SiH2(OH)-SiH3 silicon model cluster with its Si-Si bond oxidized by CH3C(O)OOH + HF in aqueous solution, stepwise oxidation mechanism, with 3 additional explicit waters, etchant as a preformed complex at 1 M
functional: PBE0-D3(BJ)/SMD//B3LYP-D4
remark: this method missed its lab check
Gibbs energy of the reactant complex relative to the separated reactants (25 °C): 17.7 kJ/mol
Gibbs energy of the first transition state relative to the separated reactants (Si-O forms and H transfer, 25 °C): 64.5 kJ/mol
Gibbs energy of the intermediate relative to the separated reactants (adduct, 25 °C): 62.5 kJ/mol
Gibbs energy of the second transition state relative to the separated reactants (Si-O forms, Si-Si breaks, O-O breaks and 3 H transfers, 25 °C): 71.2 kJ/mol
Gibbs energy of the product complex relative to the separated reactants (25 °C): -503.0 kJ/mol

added Zn atom in a-W4N, relaxed from the largest voids, site-averaged
functional: RPBE on r2SCAN geometries
remark: not checked against measurements; a learned potential made the glass
solution energy (against bulk Zn): 0.95 eV

surface reaction cyclo[CH(SiI3)CHCHCHCH]* -> cyclo[CH(SiI2)CHCHCHCH]* + I* on the (110) face of tetragonal MoSi2, Mo/Si-terminated
functional: rev-vdW-DF2
remark: an earlier saddle may be higher
Si-I distance in the transition state (breaking bond): 3.38 Å
magnitude of the transition state's imaginary frequency (rigid slab): 31 cm-1
net Bader charge on the adsorbate in the transition state: -0.79 e
zero-point correction to the forward barrier: -0.02 eV

(0001)-oriented β-Si3N4 with 6.0 NH2 and 6.0 NH surface species per nm², band of the twist of NH2 bonded to Hf and Si (mixed with the rock of NH2 bonded to Hf and Si; the lower in wavenumber of 2 such; one mode per cell) at the reacting site before the step N-HfCl2(NH2)* + NH3 → N-HfCl(NH2)2* + HCl (earlier: HfCl4 binds at N-H and loses Cl as HCl, then NH3 replaces the grafted group's Cl with NH2, releasing HCl), 1.5 nm² surface cell
functional: r2SCAN+rVV10
remark: such values missed their lab check in r2SCAN+rVV10
harmonic wavenumber: 944 cm-1

tungsten (W) (Im-3m), substitutional Ca impurity (Ca_W)
functional: r2SCAN
Bader charge of Ca: 1.06 e
magnetic moment of Ca: 0 μB
relaxation volume: 5.7 Å³
shortest Ca-W distance: 2.81 Å

4H-silicon carbide (P63mc), Al atom occupying a Si lattice site adjacent to a B atom occupying a C lattice site (Al_Si–B_C), 4H polytype, charge -1, spin 1/2, on the hexagonal site of Si and the quasi-cubic site of C, about Cs symmetry, nucleus: Al with 3 C at 1.96 Å and 1 B at 2.12 Å, part of the defect, 2.12 Å from the atom with the most spin
functional: r2SCAN on HSE06 geometries
remark: the isotropic part lacks core polarization
isotropic ²⁷Al hyperfine coupling a: 80.3 MHz
axial ²⁷Al hyperfine coupling b (A∥ = a + 2b): 27.9 MHz

gas-phase abstraction Ru(cymene)(chd) + OH → Ru(cyclo[C(CH(CH2)(CH3))CHCHC(CH3)CHCH])(chd) + H2O, chd: 1,3-cyclohexadiene, cymene: p-cymene
functional: PBE0-D3(BJ)//ωB97X-D3(BJ)
remark: the same calculation in ωB97M-V missed its lab check on transition metals' reaction enthalpies
reaction enthalpy at 298 K: -69.9 kJ/mol

bixbyite In2O3 (Ia-3), Bi on In's site, charge +1, spin 1/2, on the In site with 6 O at a mean 2.19 Å, about C2 symmetry, nucleus: O with 3 In at 2.16 to 2.25 Å and 1 Bi at 2.25 Å, 2.25 Å from the atom with the most spin, mean of 2 alike
functional: HSE06
net p spin on the atom (in its PAW sphere): 0.099 electrons

aluminum nitride (AlN), Ge atom occupying an Al lattice site adjacent to a Ge atom occupying an Al lattice site (Ge_Al–Ge_Al), charge -1, spin 1/2, about Cs symmetry, nucleus: Al with 4 N at 1.85 to 1.89 Å, 5.0 Å from the atom with the most spin
functional: HSE06
remark: this charge is never the stable one
quadrupole coupling eQVzz/h of ²⁷Al: 1.46 MHz
field-gradient asymmetry η: 0.80
net spin on the atom (in its Voronoi cell): 0.003 electrons
net s spin on the atom (in its PAW sphere): 0.001 electrons
net p spin on the atom (in its PAW sphere): 0.001 electrons

reaction Ru(acac)2(CO)2* → Ru(acac)2(CO)* + CO* on Al-terminated RuAl(100) precovered with 4.3 C2H5 per nm², 1.61 nm² cell, acac: acetylacetonate
functional: harmonic transition-state theory on optB88-vdW//rev-vdW-DF2
remark: the same calculation in rev-vdW-DF2 missed its lab check on clean surfaces' barriers; may be too fast, as any rise to the separated fragments isn't counted
log10 of the forward rate constant in s⁻¹ (200 °C): -10.1
log10 of the forward rate constant in s⁻¹ (300 °C): -6.1
log10 of the forward rate constant in s⁻¹ (400 °C): -3.3
log10 of the reaction probability per collision from the gas (300 °C, if the layer doesn't block it): -11.4

wurtzite GaN (P63mc), B on Ga's site next to Ca on Ga's site, in its lowest form at each charge
functional: DD-r2SCAN
remark: not checked against measurements
relaxation volume (charge -1, Fermi level at the valence band top): 2.4 Å³
relaxation volume (charge -1, Fermi level at the conduction band bottom): -3.6 Å³
slope of the formation energy with tensile biaxial strain in the (001) plane (charge -1, Fermi level at the valence band top): -130 meV/%
slope of the formation energy with tensile strain under uniaxial stress along [100] (charge -1, Fermi level at the valence band top, minimum over orientations): -94 meV/%
slope of the formation energy with tensile strain under uniaxial stress along [100] (charge -1, Fermi level at the valence band top, maximum over orientations): 56 meV/%

excess nitrogen atom in a-TaC, not ZPE-corrected, mean across cells
functional: r2SCAN
remark: not checked against measurements; the glass itself settled at a site, which makes this unsure; a cell of the glass isn't fully settled; the settled glass's own saddles weren't calculated, which makes the barrier unsure; a most stable site has a host atom moved to another place, and a lower one may have been missed; the chain of hops may not join up in DFT; a site's energy may be too low, if the glass itself settled; an unconverged hop may be higher; for H in metallic glasses such barriers are mostly above the measured ones; a learned potential made the glass
activation energy of diffusion: 3.82 eV

porous organosilicate glass (SiCOH) with two methyl groups to three Si (modelled as Si27C18O45H54), reaction Si-CH3 + CH3OH → Si-OCH3 + CH4 of one molecule with one Si-CH3 bond, at one 1.84 Å bond picked for a low transition state, with the attacked Si bonded to 3 O and 1 C, and the leaving C to 3 H and 1 Si at angles of 110°, 111° and 111° to the bond
functional: PBE0-D3(BJ) on r2SCAN+rVV10 geometries
remark: not checked against measurements; the glass is a bond-switching model
energy of the molecule beside the bond before it reacts (relative to the free gas and the empty glass): -0.52 eV

gaseous GaCl3(SMe2), name: trichloro(dimethyl sulfide)gallium
functional: CCSD(T)//ωB97X-D3(BJ)
remark: not checked against measurements
vertical ionization energy: 10.65 eV
adiabatic ionization energy (the cation is in loosely held pieces): 9.43 eV
adiabatic electron affinity (the anion is in loosely held pieces): 1.05 eV
anion vertical detachment energy (the anion is in loosely held pieces): 3.47 eV

unmodified platinum (111), ordered monolayer of the carboxylic acid C7H6O2 (R-COOH → RCOO* + ½ H2, R = phenyl), packing density 5 molecules/nm², 2 per supercell
functional: rev-vdW-DF2
remark: this kind of calculation missed its lab check
monolayer thickness (from the uncoated surface's top atom to the molecules', not counting H): 7.0 Å

amorphous InGaZnO4 (cooled at 3 K/ps), O atom (bonded to 3 In and 1 Ga; to 2 In and 1 Ga without the defect; 2.58 Å from the defect) at an O vacancy with one H 4.4 Å away (charge +1; as H on metal; the missing O was bonded to 2 Ga and 1 Zn; the metals nearest to the vacant site are Ga at 1.8 Å, Ga at 2.0 Å, Zn at 2.7 Å, Zn at 2.9 Å and Zn at 3.2 Å)
functional: r2SCAN
remark: such values missed their lab check; a learned potential made the glass
quadrupole coupling C_Q of ¹⁷O: 3.33 MHz
field-gradient asymmetry η: 0.77

C_i near the SiO2/Si(001) interface in model 2, d = 1.3 Å into Si from interface 1, 3-fold Si coordination for q = +1, 3-fold for q = -2
functional: TASK
remark: one site in one model; shallow levels aren't counted
stable charge across the gap of Si: 0.00 e

bimolecular gas-phase insertion step GeH2 + SiH(CH3)3 → CH3Si(CH3)2GeH3
functional: ωB97X-D3(BJ)
Si-H distance (broken bond, in the product): 3.27 Å
Si-H Mayer bond order (broken bond, in the product): 0.00
Si-Ge distance (new bond in the product): 2.37 Å
Si-Ge Mayer bond order (new bond in the product): 0.96
Ge-H distance (new bond in the product): 1.54 Å
Ge-H Mayer bond order (new bond in the product): 0.96

gaseous SiH3(SMe), name: (methanethiolato)silane
functional: G0W0@ωB97X-D3(BJ)//ωB97X-D3(BJ)
binding energy of occupied level 1 (counted from the highest, with levels of like energy grouped): 9.4 eV
binding energy of occupied level 2 (counted from the highest, with levels of like energy grouped): 11.2 eV
binding energy of occupied level 3 (counted from the highest, with levels of like energy grouped): 12.4 eV
binding energy of occupied level 4 (counted from the highest, with levels of like energy grouped): 12.9 eV
binding energy of occupied level 5 (counted from the highest, with levels of like energy grouped): 13.5 eV
binding energy of occupied level 6 (counted from the highest, with levels of like energy grouped): 15.3 eV

low-cristobalite SiO2(101) (single-silanol coverage: 4.9 nm⁻²), band of the Hf-N stretch of N bonded to two C and Hf (mixed with the skeletal bend at N bonded to two C and Hf; the lower in wavenumber of 2 such; one mode per cell) at the reacting site after the step O-H* + HfCp(NMe2)3 → O-Hf(C5H5)(NMe2)2* + HNMe2, 1.6 nm² surface cell
functional: rev-vdW-DF2
remark: such values missed their lab check in r2SCAN+rVV10; the product may have lower forms
harmonic wavenumber: 479 cm-1

CH2CH* → CH2* + CH* on Hf/N-terminated HfN(100)
functional: harmonic transition-state theory on r2SCAN+rVV10//rev-vdW-DF2
remark: the same calculation in rev-vdW-DF2 missed its lab check on barriers
log10 of the forward rate constant in s⁻¹ (200 °C): -6.1
log10 of the forward rate constant in s⁻¹ (300 °C): -2.8
log10 of the forward rate constant in s⁻¹ (400 °C): -0.4
log10 of the backward rate constant in s⁻¹ (300 °C, per site at unit coverages): 4.9

Cd-doped InSb (F-43m, 4.5×10²⁰ cm⁻³, 3.12% of In sites substituted), regular array of uncharged dopant atoms, r2SCAN+rVV10-optimized cell of the undoped host, spin-orbit effects omitted
functional: LAK on r2SCAN geometries
remark: not checked against measurements
shift of the valence band edge on doping (aligned at the host's cores): 0.064 eV
spectral weight kept by the valence band edge: 98 %
share of the valence band edge on Cd: 1.3 %
shift of the conduction band edge on doping (aligned at the host's cores): 0.059 eV
spectral weight kept by the conduction band edge: 98 %
share of the conduction band edge on Cd: 0.9 %

reaction Al(CH3)* + H* → Al* + CH4* on Al-terminated D023-ZrAl3(110)
functional: harmonic transition-state theory on rev-vdW-DF2
remark: this method missed its lab check on barriers
log10 of the forward rate constant in s⁻¹ (200 °C, per site at unit coverages): -7.0
log10 of the forward rate constant in s⁻¹ (300 °C, per site at unit coverages): -3.5
log10 of the forward rate constant in s⁻¹ (400 °C, per site at unit coverages): -1.0
log10 of the backward rate constant in s⁻¹ (300 °C, per site at unit coverages): -4.5

the reaction C2H6* → 2 CH3* on Ir(100)
functional: optB88-vdW//rev-vdW-DF2
remark: the same calculation in rev-vdW-DF2 missed its lab check; only an estimate, as no saddle converged
activation barrier from the adsorbed reactant: 1.50 eV
energy of the transition state relative to the gas-phase reactant: 1.15 eV